Ba2LuO4 (space group I4/mmm), (001) slab, outermost layer O, subsurface Ba by r2SCAN => E_surf 0.53 J/m^2
Mg2Ni3P (space group R-3m), (10-11) slab, outermost layer a half-occupied layer of Mg, subsurface Ni and, on the other side, outermost layer a half-occupied layer of Mg, subsurface Ni2P by r2SCAN => surface energy averaged over both terminations 1.65 J/m^2, half the trace of the mean surface stress tensor (tensile positive) 1.9 N/m
Cs2Te3 (space group Cmc2_1), As replacing Te (AsTe), Wyckoff position 4a (0, 0.28, 0.65) by r2SCAN+rVV10 with HSE06 band edges => unpaired electron number in the q = +1 state 0.00, unpaired electron number in the q = 0 state 1, unpaired electron number in the q = -1 state 0.00
YGe0.75Co0.25 (space group Cmcm), random alloy by r2SCAN => E_mix 21.1 meV/atom, interaction parameter Ω 0.225 eV per shared site, D_calc 5.83 g/cm^3, relative volume deviation from Vegard's law 1.1 %
K2B12F12 (space group C2/c), (011) surface, ending in F (out of B2F) over half a plane of F, F (out of 3 F), B, B, BF, F, 2 F (out of 3 F), half a plane of F, 2 B (out of B2F) and BF, from the bulk band edges by r2SCAN => valence band maximum below the vacuum level 7.49 eV
monoclinic HfO2, Ta–S complex (TaHf–SO) by PBE0 (remark: the host may rearrange around S_O–Ta_Hf(+7); S_O–Ta_Hf(+7) may not be converged; the host may rearrange around S_O(+6); S_O(+6) may not be converged; a level of S_O–Ta_Hf may be missing) => binding energy Eb ((S_O-Ta_Hf)[7+] from S_O[6+] + Ta_Hf[1+], energy released on pairing) -1.17 eV
alpha-Al2O3, H–N complex (H_i–N_O) by r2SCAN (remark: N_O–H_i(+4) may not be converged; the host may rearrange around N_O–H_i(+4)) => binding energy Eb ((N_O-H_i)[4+] from N_O[3+] + H_i[1+], energy released on pairing) -0.90 eV
double perovskite Ca2FeO6W (space group P2_1/c), neutral O-site vacancy (VO), Wyckoff 4e, x = 0.37, y = 0.22, z = 0.05, oxygen-rich growth conditions by r2SCAN+U => ΔEf 5.81 eV
C49 TiSi2 (space group Cmcm), neutral Ti vacancy, Ti-rich by r2SCAN => ΔEf 2.95 eV
palmierite (K2O8PbS2), vanadium replacing Pb, under the most favorable growth conditions for the defect by r2SCAN with HSE06 band edges (remark: further charges may be stable) => midgap formation energy 1.47 eV
CLaO (space group C2/m), O-site vacancy (VO) by DD-RSH-CAM => (1+/2+) CTL above the VBM 3.67 eV, (1+/2+) CTL below the CBM 1.84 eV, (0/1+) CTL above the VBM 4.39 eV, donor ionization energy (0/1+) 1.13 eV
Ca3Al3NbSi2O14 (space group P321), O vacancy, site 2d at 1/3 2/3 0.78, in the growth that favours it most by r2SCAN with HSE06 band edges (remark: further charges may be stable) => defect formation energy ΔHD,q (q = +2, EF = EV) -5.88 eV, defect formation energy ΔHD,q (q = +1, EF = EV) -1.47 eV, defect formation energy ΔHD,q (q = 0, EF = EV) 1.94 eV
Ti4GeSi3 (space group P21/m), dilute Ta solute by r2SCAN (remark: it replaces Ti; with a chemical potential of -1.33 eV for the replaced atom) => heat of solution with respect to the pure elemental solute -0.82 eV
zincite (OZn), H–Ga complex (H_i–Ga_Zn) by HSE06 => binding energy Eb ((Ga_Zn-H_i)[2+] from Ga_Zn[1+] + H_i[1+], energy released on pairing) -0.53 eV
InMg3Pd4 (space group I4/mmm), (101) slab, outermost layer a half-occupied layer of Mg, subsurface Pd, Mg, Pd and In by r2SCAN => Δz of surface Mg (positive away from the slab center) -0.19 Å
AuCaCuSi2 (space group I-4m2), (101) slab, outermost layer Ca, subsurface Au by r2SCAN => electron work function 2.18 eV
Ca2Fe(PO4)2·4H2O (space group P-1), (011) surface, ending in CaH over 2 O by r2SCAN+U => E_surf 0.77 J/m^2
AsPd5Sn (space group P4/mmm), (001) slab, outermost layer a half-occupied layer of As, subsurface 2 Pd by r2SCAN => E_surf 1.15 J/m^2
La2MgO4 (space group I4/mmm), (101) slab, outermost layer O, subsurface La, from the bulk band edges by r2SCAN => valence band maximum below the vacuum level 4.64 eV
β-Ga2O3, Sn–S complex (SnGa–SO) by HSE06 (remark: S_O–Sn_Ga(+5) may not be converged) => (3+/5+) CTL above the VBM 0.77 eV, (3+/5+) CTL below the CBM 3.42 eV
SrMgSi (space group Pnma), neutral Sr vacancy, Sr-rich by r2SCAN => ΔEf 2.29 eV
TiInO3 (space group P-1), disordered solid solution by r2SCAN+U => mean abs. μ_spin in Ti spheres 0.67 μ_B
La2NaO6Os (space group P2_1/c), (11-3) slab, outermost layer O, subsurface 2 O by r2SCAN => E_surf 1.12 J/m^2
VH2 (space group I4/mmm), (100) surface, ending in VH2 over VH2 by r2SCAN => E_surf 1.78 J/m^2
RhRuS4 (space group P2_1/c), (001) slab, outermost layer 2 S, subsurface RhRu by r2SCAN => mean tensile surface stress (τ11 + τ22)/2 1.9 N/m
AgAlCdTe3 (space group Cm), Cd-site vacancy (VCd), under the most favorable growth conditions for the defect by r2SCAN+rVV10 with HSE06 band edges (remark: further charges may be stable) => defect formation energy ΔHD,q (q = -1, EF = EV) 1.21 eV, defect formation energy ΔHD,q (q = -2, EF = EV) 1.64 eV
LaMnN2 (space group Pmmn), (101) slab, outermost layer La, subsurface MnN by r2SCAN (remark: The ionisation energy lies outside the usual range, so it may be wrong) => Δz of surface La (positive away from the slab center) -0.09 Å
γ-ILiO3, (110) slab, outermost layer LiO, subsurface Li, from the bulk band edges by HSE06 => valence band maximum below the vacuum level 7.81 eV
BaTe2 (space group I4/mcm), O replacing Te (OTe), under the most favorable growth conditions for the defect by r2SCAN+rVV10 with HSE06 band edges => midgap formation energy 1.63 eV
CsLiO4S (space group Pnma), Zn replacing Li (ZnLi) by HSE06 (remark: The perfect crystal gains by a distortion that a defect or a carrier set off in another calculation, so it is probably unstable at 0 K, and these numbers are for the undistorted form) => (1−/1+) CTL above the VBM 4.98 eV, (1−/1+) CTL below the CBM 2.15 eV
CuSn2Zr (space group P4/nmm), neutral Cu-site vacancy (VCu), in the copper-rich limit by r2SCAN => ΔEf 0.40 eV
PtTe2 (space group P63mc) by r2SCAN+rVV10 => energy per unit area required to peel a layer from the bulk 24.4 meV Å⁻², E_exf 113 meV/atom, depth of the monolayer valence band maximum below the vacuum level 4.91 eV